DFT results

1. orthorhombic lutetium monogermanide in #63, lattice fixed to that of YGe: DFT-PBEsol K_0 65 GPa
2. orthorhombic Ba2ZnGa in #44: DFT (LDA) (remark: doubtful) electronic density of states near the Fermi level (within about 0.2 eV) 0.655 states/eV per atom
3. cubic Ag4SnBi in #216: SevenNet-l3i5 (machine-learned potential) K_0 65 GPa
4. tetragonal Ga2AlAs3 in #119, -2.4% equibiaxial strain in (001): MS2 volume per atom 22.1 Å3/atom
5. orthorhombic Pd4Ag5 in #71, +3% equibiaxial strain in (100): DFT-HSE06 (remark: doubtful) ΔE vs. the undeformed cell 15.87 meV per atom
6. orthorhombic Fe2Pd3Pt3 in #69: HISS theoretical energy gap 0.00 eV
7. orthorhombic HfSnMgN in #63: DFT (LDA) electronic density of states near the Fermi level (within about 0.2 eV) 0.387 states/eV per atom
8. orthorhombic LuMoN3 in #40: DFT-PBEsol energy at which optical absorption first reaches 10 per micrometre 1.788 eV, spectral reflectance at 589 nm 33.43 %, optical constant n at 589 nm 3.574, extinction coefficient k at 589 nm 0.745, optical constant n at 193 nm 2.013, extinction coefficient k at 193 nm 1.793
9. triclinic ordered NaAl0.5Ga0.5S0.5Se1.5 in #1, lattice fixed to that of Cu2AlGaSSe3: DFT-HSE06 average electron effective mass 0.27 mₑ
10. trigonal CsInMo2O8 in #164: SCAN0 theoretical minimum direct band gap 6.928 eV
11. hexagonal tantalum diboride, +3% equibiaxial strain in (10-10): DFT-HSE06 electronic density of states near the Fermi level (within about 0.2 eV) 0.296 states/eV per atom, mean Fermi speed 9.985 10⁵ m/s
12. rhombohedral ScTi2VO6 in #146, R3 chemical order, 62% hetero-pairs: DFT-PBEsol (remark: doubtful) volume per atom 10.5 Å3/atom
13. rhombohedral ScVCr2O6 in #146: MS-PBEl (remark: not the ground state) magnetic moment per atom 0.80 Bohr magnetons per atom
14. monoclinic Pd2TeSeO6 in #8, +2% strain applied along the [010] axis: rVV10 (remark: doubtful) average electron effective mass 1.52 mₑ
15. LaPtAuAl2 in P4/nmm, on the lattice of LaPtAuGa2: DFT-r2SCAN theoretical energy gap 0.00 eV
16. tetragonal CaRu2BSi2 in #123: PET-OMAD-S (machine-learned potential) elastic constant C44 68.32 GPa, ν_VRH 0.227, longitudinal acoustic velocity (polycrystalline average) 7.022 km s⁻¹, isotropic aggregate V_S 4.173 km s⁻¹, Debye temperature from elastic wave velocities 560.9 K